Computed values

DFT-r2SCAN predicts that Cu2ZrTe3 in C2/m has a mean density of states in a window of roughly ±0.4 eV centred on EF of 0.102 states/eV per atom.
DFT-r2SCAN gives monoclinic Ga4YLaCa2Si4 in C2/m a mean density of states in a window of roughly ±0.4 eV centred on EF of 0.336 states/eV per atom.
DFT-r2SCAN gives Hf replacing Zr (site 2 of 3) in rhombohedral Zr2S3 in R-3 (1 in 16) a mean density of states in a window of roughly ±0.4 eV centred on EF of 0.412 states/eV per atom.
DFT-PBEsol gives orthorhombic PdIrLaSb2 in Cmme (remark: doubtful: the k-mesh, or the interpolation on it, may be too coarse) a mean density of states in a window of roughly ±0.4 eV centred on EF of 0.430 states/eV per atom.